First-principles data

| Formula | Space group | Case | Theory | Result |
|---|---|---|---|---|
| Ca3MgO4 | Pmmm | N substituting for O (site 2 of 3), 1 in 16 | HSEsol | calculated widest band gap in the vicinity of the Fermi level 2.308 eV; calculated energy gap between occupied and unoccupied states 2.204 eV; total magnetization of the cell 1 μ_B; largest atomic spin magnetic moment 0.804 μ_B |
| Ba2As | Fm-3m | (110) surface plane, 13.6 Å film | HSE06 hybrid DFT | calculated energy band gap 0.00 eV |